* low-density non-crystalline InGaZnO4 (mass density 4.75 g/cm³), In atom (neighbours O at 2.09, 2.17, 2.19, 2.34, 2.36 and 2.40 Å; nearest metal Ga at 3.00 Å; 5.04 Å from the defect) at an O vacancy holding one H (charge 0; as H on metal; the missing O was bonded to 2 In and 1 Zn; nearest metals In at 2.1 Å, Zn at 2.2 Å, In at 2.4 Å, Ga at 3.1 Å and Ga at 3.8 Å): LAK on r²SCAN geometries (remark: a learned potential made the glass; it may ionize in a larger cell; this form is never the stable one in HSE06) Ns↑ − Ns↓ in the atom's PAW sphere 0.012 electrons, np↑ − np↓ within the atomic PAW sphere 0.006 electrons, d-projected spin population within the atomic PAW sphere 0.000 electrons
* amorphous indium gallium zinc oxide with an atomic ratio of In:Ga:Zn = 4:2:3, In atom (neighbours O at 2.17, 2.17, 2.17, 2.21, 2.22 and 2.35 Å; nearest metal Zn at 2.94 Å; 4.78 Å from the defect) at an O vacancy holding one H (charge 0; as H on metal; the missing O was bonded to 1 In, 1 Ga and 2 Zn; nearest metals Zn at 1.8 Å, Ga at 1.9 Å, Zn at 2.1 Å, In at 2.6 Å and Zn at 3.3 Å): r²SCAN (remark: a learned potential made the glass; it may ionize in a larger cell; this form is never the stable one in HSE06) Ns↑ − Ns↓ in the atom's PAW sphere 0.008 electrons, np↑ − np↓ within the atomic PAW sphere 0.001 electrons, d-projected spin population within the atomic PAW sphere 0.000 electrons
* amorphous Ga-Zn oxide (Ga:Zn = 1:2), Ga atom (neighbours O at 1.81, 1.82, 1.88 and 1.90 Å; nearest metal Zn at 2.78 Å; 4.67 Å from the defect) at an O vacancy holding one H (charge 0; as H on metal; the missing O was bonded to 2 Ga and 1 Zn; nearest metals Zn at 1.7 Å, Ga at 2.1 Å, Ga at 2.1 Å, Ga at 3.4 Å and Zn at 3.4 Å): r²SCAN (remark: a learned potential made the glass; it may ionize in a larger cell; this form is never the stable one in HSE06) Ns↑ − Ns↓ in the atom's PAW sphere 0.002 electrons, np↑ − np↓ within the atomic PAW sphere 0.002 electrons, d-projected spin population within the atomic PAW sphere 0.001 electrons